{"compound": "KTl3Cr2V2F12 (110) surface", "space_group": "P-4m2", "method": "DFT (r2SCAN)", "remark": "may be polar", "E_surf [J/m2]": 0.5}
{"compound": "ordered ZrW0.75Mo1.25", "space_group": "P-6m2", "method": "DFT (r2SCAN)", "mass density [g/cm3]": 10.51, "E_coh [eV/atom]": 6.34, "D(EF) [per eV per atom]": 0.477}
{"compound": "Co3Ni4ZnGa4", "space_group": "P4/mmm", "system": "neutral Co vacancy (VCo), Co-rich", "method": "DFT (r2SCAN)", "defect formation enthalpy ΔHf [eV]": 0.6}
{"compound": "HgIF", "space_group": "P21/m", "method": "HSE06+D3", "calculated smallest direct band-gap energy Eg,dir [eV]": 1.84, "calculated E_gap with SO coupling [eV]": 1.51, "mass density [g/cm3]": 7.52, "decomposition energy (negative if stable) [meV/atom]": 10}
{"compound": "LiSr2SiF", "space_group": "Pmma", "method": "HSEsol", "cell volume per atom [Å^3/atom]": 25}
{"compound": "CsMn6Ge2", "space_group": "P4/mmm", "method": "DFT (r2SCAN)", "remark": "the magnetic order is undecided", "maximum local moment m_max [μB]": 3.94, "volume magnetization μ0M [T]": 0.00, "spin polarization ratio at the Fermi energy (absolute value) [%]": 0.00}
{"compound": "TlBa2SbO6 (111) surface", "space_group": "C2/m", "method": "DFT (r2SCAN)", "E_surf [J/m2]": 1.0}
{"compound": "Li2HfCl6 (10-10) surface", "space_group": "P-31m", "method": "r²SCAN+rVV10", "semi-local DFT ionization potential (IP) [eV]": 7.31, "χ (semilocal DFT) [eV]": 3.15}
{"compound": "RuCd7As16", "space_group": "I222", "method": "r²SCAN+rVV10", "maximum local moment m_max [μB]": 1.20, "volume magnetization μ0M [T]": 0.00, "E(lowest non-FM order) − E(FM) [meV per magnetic atom]": -4}
{"compound": "SrLaAlGeO6", "space_group": "P4/nmm", "system": "(310) surface", "method": "DFT (r2SCAN)", "remark": "perhaps lowered by a distortion", "E_surf [J/m2]": 1.4}
{"compound": "Zr3TiO8", "space_group": "I-42m", "method": "DFT-PBEsol", "magnetic moment [μ_B/atom]": 0.0}
{"compound": "WSi", "space_group": "P4/nmm", "method": "DFT (r2SCAN)", "shear modulus of elasticity [GPa]": 181, "Young's modulus of elasticity [GPa]": 440}
{"compound": "ZrTaN2 (10-10) surface", "space_group": "P63/mmc", "method": "DFT (r2SCAN)", "work function Φ [eV]": 3.4}
{"compound": "Ca4Sc3Ir2O4", "space_group": "I4/mmm", "method": "DFT (r2SCAN)", "mass density [g/cm3]": 6.13, "decomposition energy (negative if stable) [meV/atom]": 61, "E_coh [eV/atom]": 5.83, "D(EF) [per eV per atom]": 0.23}
{"compound": "epsilon-MoO3", "method": "the study of doping limits (r²SCAN+rVV10, against HSE06's band edges)", "EC − EF at the n-type doping limit [eV]": -0.32, "p-type doping limit relative to the valence band maximum [eV]": 1.45}
{"compound": "TiNb2S6", "space_group": "P3m1", "method": "r²SCAN+rVV10", "bulk modulus B [GPa]": 48}